Computed values

SG4 gives a neutral Al interstitial in Ga7AlN6P2 (P3m1) (48-atom cell) a density of states within about 0.4 eV of the Fermi level of 0.077 states/eV per atom.